r²SCAN predicts that LuAsO4 in No. 141 has a mass per unit volume of 6.91 g/cc, an E_compound − E_competing phases of -207 meV atom⁻¹ and a cohesive energy Ec of 5.67 eV atom⁻¹.
r²SCAN gives the (100) surface plane of DyNd7Se8 in No. 225 a molecular H2 adsorption energy (DFT, r2SCAN) of -0.15 eV.